{"formula": "trimolybdenum silicide", "sg": "Pm-3n, No. 223", "case": "Cr3Si-type structure, in tension along [100], other stresses relaxed", "xc": "r²SCAN", "strain perpendicular to both the pulling direction and [010] at 1% axial extension [%]": -0.2, "strain perpendicular to both the pulling direction and [010] at 2.5% axial extension [%]": -0.6, "strain perpendicular to both the pulling direction and [010] at 5% axial extension [%]": -1.1, "strain perpendicular to both the pulling direction and [010] at 7.5% axial extension [%]": -1.5, "strain perpendicular to both the pulling direction and [010] at 10% axial extension [%]": -2.0, "strain perpendicular to both the pulling direction and [010] at 12.5% axial extension [%]": -2.4}
{"formula": "wurtzite AlN co-doped with Zn (8.33% of cation sites) and Zr (8.33% of cation sites)", "case": "(0001) film at +3% biaxial strain, one quasi-random Al40Zn4Zr4N48 cell, uniform polarization reversal through the layered hexagonal structure", "xc": "LDA", "remark": "not checked against measurements", "activation barrier for ferroelectric switching [meV per formula unit]": 142.2, "end-point energy difference of the switching path (final minus initial) at fixed dopant arrangement [meV per formula unit]": -3.0, "c-axis spontaneous polarization, half the polarization change on switching [μC/cm2]": 108.8}
{"formula": "reaction Mo((CH3)3CN)2(N(CH3)2)2* → Mo((CH3)3CN)2(N(CH3)2)* + N(CH3)2* on Si-terminated tetragonal MoSi2(112) precovered with 1.8 (CH3)3CN per nm²", "case": "1.65 nm² cell", "xc": "optB88-vdW//rev-vdW-DF2", "remark": "the same calculation in rev-vdW-DF2 missed its lab check on clean surfaces' barriers; the barrier may be far too high, as the path may not begin at the reactant's lowest pose; the surface itself rearranges; the layer rearranges into a higher form than its reference, and a lower one may exist; the clean surface was searched harder than the layer", "transition-state energy relative to that on the clean surface, both referenced to the gas phase [eV]": 2.09}
{"formula": "SiC", "sg": "F-43m", "case": "interstitial F at the C core of the Lomer edge dislocation, Burgers vector 1/2⟨110⟩, line along ⟨110⟩, glide plane (001), core structure: 5/7 ring, one defect per 12.3 Å of line", "xc": "r²SCAN", "remark": "not checked against measurements; the crystal between the cell's cores is strongly sheared", "Fermi level above the bulk VBM at which the defect at the core changes between charge states +1 and -1 [eV]": 1.23, "ε(+1/-1) − E_VBM in the bulk [eV]": 0.71}
{"formula": "Ge(110), with one H on each top Ge atom", "case": "etch step (*Ge)(*GeH)GeCl2 → the surface without it + GeCl2(g) (GeCl2 leaving; once the site has reacted with 1 HCl), 1.36 nm² cell", "xc": "transition-state theory on rev-vdW-DF2//r2SCAN+rVV10", "remark": "r2SCAN+rVV10 missed its lab check on barriers", "log₁₀ k at 25 °C (barrier crossing, k in s⁻¹)": 2.7, "log₁₀ k at 250 °C (barrier crossing, k in s⁻¹)": 7.7, "log₁₀ k at 600 °C (barrier crossing, k in s⁻¹)": 10.3}
{"formula": "amorphous Al2SiO5", "case": "reaction Al-O + HCl → Al-Cl + H-O of one molecule with one Al-O bond, mean over 3 typical bonds", "xc": "r2SCAN on r2SCAN+rVV10 geometries", "remark": "the same calculation in r2SCAN+rVV10 missed its lab check on reaction energies; a learned potential made the glass; the search is unsure in glasses with a metal; many such bonds gave no path; at some sites the attacked bond doesn't fully break", "ΔE_rxn (vs. free molecule + empty glass, negative = favourable) [eV]": 1.86}
{"formula": "non-crystalline InGaZnO₄ carrying 6.9 OH per nm² of surface", "case": "surface O atom (bonded to H and Ga, and to Hf of the adsorbate; 0.9 Å below the adsorbate-free surface's top heavy atom) beside intact adsorbed Hf(NEtMe)4, coverage 0.43 per nm²", "xc": "HSE06 ΔSCF on r2SCAN+rVV10 geometries", "remark": "its lab check passed, but had no case like this; one small patch, and a learned potential made the glass; the surface is metastable, as it has a lower form; at best metastable, as a reacted form is lower", "O 1s binding energy (referenced to the vacuum level of the adsorbate-free surface, calibrated to one measured line) [eV]": 536.25, "ΔBE(O 1s) vs. the substrate peak [eV]": 1.71}
{"formula": "O diffusion along the Σ5 (001) twist grain boundary in bcc Mo", "xc": "r²SCAN", "remark": "this method missed its lab check; the path in the bulk is nearly flat, and its top is unsure", "minimum activation energy over directions, referenced to bulk diffusion [eV]": 1.03, "difference between grain-boundary and bulk activation energies plus segregation energy (lowest-barrier direction) [eV]": -1.67}
{"formula": "bare θ-TaN(0001), ending in Ta", "case": "surface Ta atom (bonded to 3 N, and to 2 O and Cl of the adsorbate; level with the adsorbate-free surface's top heavy atom) beside reacted MoO2Cl2 (split into ClMo (on Ta), 2 × O (on Ta) and Cl (on Ta)), coverage 1.12 per nm²", "xc": "PBEsol ΔSCF on r2SCAN+rVV10 geometries", "remark": "its lab check passed, but had no case like this; the surface is metastable, as it has a lower form; other products may be lower", "ΔBE(Ta 4f7/2) vs. the substrate peak [eV]": 0.04}
{"formula": "ordered In₀.₂₅Al₀.₇₅As", "sg": "P-43m, No. 215", "case": "Ta on the Al site (Ta_Al), an ordered alloy, in the growth that favours it most, with chemical potentials relative to the elements of -0.93 eV for Ta and -0.91 eV for Al", "xc": "r2SCAN with HSE06 band edges", "remark": "not checked against measurements", "defect formation energy at the valence band maximum (q = +2) [eV]": 1.12, "defect formation energy at the valence band maximum (q = +1) [eV]": 1.61, "defect formation energy at the valence band maximum (q = 0) [eV]": 2.67, "defect formation energy at the valence band maximum (q = -1) [eV]": 4.87, "E_form (E_F at midgap) [eV]": 2.67}
{"formula": "a-SiCN:H with 21 at.% H (modeled as Si₄₆N₃₂C₂₆H₂₈)", "case": "reaction Si-N + HCl → Si-Cl + H-N of one molecule with one Si-N bond, at one 1.73 Å bond picked as typical, with the attacked Si bonded to 2 N and 2 C, and the leaving N to 3 Si at angles of 121° and 122° to the bond", "xc": "r2SCAN+rVV10", "remark": "the glass is a bond-switching model; this glass's gap and easiest reactions may be those of defects; the attacked bond doesn't fully break", "calculated E_g (Γ point, TS) [eV]": 3.10, "calculated band gap E_g of the simulation cell (Γ point, product) [eV]": 3.19}
{"formula": "bulk solid PbF₂", "sg": "Fm-3m", "case": "etch reaction PbF2(s) + 2 H2(g) → PbH2(g) + 2 HF(g)", "xc": "RPBE//r2SCAN+rVV10", "remark": "only r2SCAN+rVV10 has a lab check's verdict", "overall reaction energy per removed atom [eV]": 3.49}
{"formula": "amorphous In-Ga-Zn oxide (In:Ga:Zn = 2:3:1)", "case": "O atom (bonded to 2 In and 1 Ga; to 3 In without the defect; 3.53 Å from the defect) at interstitial H (charge -1; as a hydroxyl; nearest metals Zn at 2.2 Å, In at 2.4 Å, In at 2.6 Å, In at 2.8 Å and Ga at 3.3 Å)", "xc": "HSE06 on r2SCAN geometries", "remark": "such values missed their lab check; a learned potential made the glass; metals trap two of the electrons, and in HSE06 such forms are almost never as stable as charge +1", "¹⁷O quadrupolar coupling constant C_Q [MHz]": 4.93}
{"formula": "amorphous multicomponent oxide with In, Ga and Zn cations in a mole ratio of 2:1:3", "case": "O atom (bonded to 1 In, 1 Ga and 2 Zn; to 2 In and 2 Zn without the defect; 3.79 Å from the defect) at an O vacancy (charge +2; the missing O was bonded to 1 In and 3 Zn; nearest metals Zn at 1.9 Å, Zn at 2.1 Å, In at 2.5 Å, Zn at 2.6 Å and Zn at 3.1 Å)", "xc": "HSE06 on r2SCAN geometries", "remark": "such values missed their lab check; a learned potential made the glass", "¹⁷O quadrupolar coupling constant C_Q [MHz]": -2.49}
{"formula": "Co(EtCp)2 adsorbed on Si-terminated CoSi2(111) precovered with 6.1 Co per nm²", "case": "1.49 nm² cell", "xc": "r2SCAN+rVV10//rev-vdW-DF2", "remark": "the same calculation in rev-vdW-DF2 missed its lab check on clean surfaces; may include the slab's own magnetism", "chemisorption or physisorption energy (negative if bound) [eV]": -1.92}
{"formula": "SiO₂(101) surface in the α-cristobalite phase with a silanol number of 4.9 OH/nm² (single silanols)", "case": "etch step (*O)2GeF2 + HF(g) + H2O(g) → (*O)GeF3 + *OH + H2O(g) (HF breaking the Ge-O back bond, with H2O as the proton's relay; once the site has reacted with 1 HF; Ge in place of the reacting Si atom), 1.63 nm² cell", "xc": "transition-state theory on HSE06-D3(BJ)//r2SCAN+rVV10", "remark": "r2SCAN+rVV10 missed its lab check on barriers; the products lie above the transition state; the saddle may be that of another motion", "log10 of the rate constant in s⁻¹ for reaction from the adsorbed state at 25 °C": -4.3, "log10 of the rate constant in s⁻¹ for reaction from the adsorbed state at 250 °C": 3.0, "log10 of the rate constant in s⁻¹ for reaction from the adsorbed state at 600 °C": 7.0}